DFT results

Y2Ni3ZnSi4 (No. 115) | DFT (r2SCAN) | first-neighbor distance r(Ni–Si): 2.28 angstrom | first-neighbor distance r(Zn–Si): 2.42 angstrom | first-neighbor distance r(Y–Si): 3.00 angstrom
KMgMnBr6 (No. 163) | r2SCAN+U+rVV10 | first-neighbor distance r(Mn–Br): 2.59 angstrom | first-neighbor distance r(Mg–Br): 2.65 angstrom | first-neighbor distance r(K–Br): 3.22 angstrom
ScRhCuZn (No. 119) | DFT (r2SCAN) | first-neighbor distance r(Rh–Zn): 2.71 angstrom | first-neighbor distance r(Sc–Cu): 2.71 angstrom | first-neighbor distance r(Sc–Rh): 2.71 angstrom
Li2MgI2Br2 (No. 65) | r2SCAN+rVV10 | first-neighbor distance r(Mg–Br): 2.70 angstrom | first-neighbor distance r(Li–Br): 2.84 angstrom | first-neighbor distance r(Mg–I): 2.88 angstrom
CaGd2O4 (Cmcm) | DFT (r2SCAN) | first-neighbor distance r(Gd–O): 2.24 angstrom | first-neighbor distance r(Ca–O): 2.30 angstrom
Ac4Tc6O19 (I23) | DFT (r2SCAN) | first-neighbor distance r(Tc–O): 1.97 angstrom | first-neighbor distance r(Ac–O): 2.58 angstrom
ScNiPtZn (No. 216) | DFT (r2SCAN) | first-neighbor distance r(Pt–Zn): 2.67 angstrom | first-neighbor distance r(Sc–Ni): 2.67 angstrom
AgInF4 (Cmmm) | DFT (r2SCAN) | first-neighbor distance r(In–F): 2.02 angstrom | first-neighbor distance r(Ag–F): 2.40 angstrom
LaHI2 (No. 160) | r2SCAN+rVV10 | first-neighbor distance r(La–H): 2.43 angstrom | first-neighbor distance r(La–I): 3.27 angstrom
ZnMnS2 (R3m) | DFT (r2SCAN) | first-neighbor distance r(Zn–S): 2.34 angstrom | first-neighbor distance r(Mn–S): 2.38 angstrom
Mg2Ni3IrSi4 (No. 115) | DFT (r2SCAN) | first-neighbor distance r(Ni–Si): 2.23 angstrom | first-neighbor distance r(Ir–Si): 2.35 angstrom | first-neighbor distance r(Mg–Ni): 2.86 angstrom
Ra2LuAsO6 (No. 225) | DFT (r2SCAN) | first-neighbor distance r(As–O): 1.89 angstrom | first-neighbor distance r(Lu–O): 2.24 angstrom | first-neighbor distance r(Ra–O): 2.92 angstrom
CsKCdI4 (P21/m) | r2SCAN+rVV10 | first-neighbor distance r(Cd–I): 2.77 angstrom | first-neighbor distance r(K–I): 3.48 angstrom | first-neighbor distance r(Cs–I): 3.73 angstrom
CaPd4Sn12 (No. 204) | DFT (r2SCAN) | first-neighbor distance r(Pd–Sn): 2.67 angstrom | first-neighbor distance r(Ca–Sn): 3.58 angstrom
Sr3Cu2Ga9 (No. 71) | DFT (r2SCAN) | first-neighbor distance r(Cu–Ga): 2.53 angstrom | distance between nearest gallium atoms: 2.62 angstrom | first-neighbor distance r(Sr–Ga): 3.17 angstrom
MgAuZn2 (No. 59) | DFT (r2SCAN) | first-neighbor distance r(Au–Zn): 2.73 angstrom | first-neighbor distance r(Mg–Au): 2.76 angstrom
Li3Pb2PaSe6 (No. 12) | r2SCAN+rVV10 | first-neighbor distance r(Li–Se): 2.75 angstrom | first-neighbor distance r(Pa–Se): 2.77 angstrom | first-neighbor distance r(Pb–Se): 3.02 angstrom
Hf2NbAl (No. 123) | DFT (r2SCAN) | first-neighbor distance r(Hf–Al): 2.96 angstrom | first-neighbor distance r(Hf–Nb): 2.96 angstrom
Ba2SrOs3O12 (No. 166) | DFT (r2SCAN) | first-neighbor distance r(Os–O): 1.79 angstrom | first-neighbor distance r(Ba–O): 2.64 angstrom | first-neighbor distance r(Sr–O): 2.68 angstrom
Ba2SrNpS6 (P21/c) | r2SCAN+rVV10 | first-neighbor distance r(Np–S): 2.53 angstrom | first-neighbor distance r(Sr–S): 2.87 angstrom | first-neighbor distance r(Ba–S): 3.13 angstrom
Rh2Pd13 (P-1) | DFT (r2SCAN) | distance between nearest rhodium atoms: 2.69 angstrom | distance between nearest palladium atoms: 2.73 angstrom | first-neighbor distance r(Rh–Pd): 2.73 angstrom
ordered CoTe0.5Se1.5 (No. 12) | r2SCAN+rVV10 | first-neighbor distance r(Co–Se): 2.34 angstrom | first-neighbor distance r(Co–Te): 2.51 angstrom
La2Cu3AuAl4 (No. 115) | DFT (r2SCAN) | first-neighbor distance r(Cu–Al): 2.49 angstrom | first-neighbor distance r(Au–Al): 2.56 angstrom | first-neighbor distance r(La–Al): 3.29 angstrom
Ba4Ag4Si2Te9 (Pbam) | r2SCAN+rVV10 | distance between nearest silicon atoms: 2.33 angstrom | first-neighbor distance r(Si–Te): 2.49 angstrom | first-neighbor distance r(Ag–Te): 2.81 angstrom | first-neighbor distance r(Ba–Te): 3.50 angstrom
RaSi6N8 (No. 44) | DFT (r2SCAN) | first-neighbor distance r(Si–N): 1.66 angstrom | first-neighbor distance r(Ra–N): 2.84 angstrom
Sc4AlC2S (P-6m2) | DFT (r2SCAN) | first-neighbor distance r(Sc–C): 2.30 angstrom | first-neighbor distance r(Sc–S): 2.64 angstrom | first-neighbor distance r(Sc–Al): 3.18 angstrom
CuAuSbTe (No. 166) | DFT (r2SCAN) | first-neighbor distance r(Cu–Te): 2.56 angstrom | first-neighbor distance r(Au–Sb): 2.71 angstrom
SnGe2Te3 (No. 164) | r2SCAN+rVV10 | first-neighbor distance r(Ge–Te): 2.99 angstrom | first-neighbor distance r(Sn–Te): 3.12 angstrom
Ca6MgZn5 (No. 65) | DFT (r2SCAN) | first-neighbor distance r(Ca–Zn): 3.13 angstrom | first-neighbor distance r(Ca–Mg): 3.27 angstrom
Y2MgCu3Ge4 (No. 115) | DFT (r2SCAN) | first-neighbor distance r(Cu–Ge): 2.34 angstrom | first-neighbor distance r(Mg–Ge): 2.59 angstrom | first-neighbor distance r(Y–Ge): 3.11 angstrom
Ta6Nb5 (C2/m) | DFT (r2SCAN) | distance between nearest niobium atoms: 2.80 angstrom | first-neighbor distance r(Ta–Nb): 2.83 angstrom | distance between nearest tantalum atoms: 2.83 angstrom
ordered Rb1.5K0.5ZnSn (No. 6) | DFT (r2SCAN) | first-neighbor distance r(Zn–Sn): 2.58 angstrom | first-neighbor distance r(Rb–K): 3.77 angstrom | distance between nearest rubidium atoms: 3.78 angstrom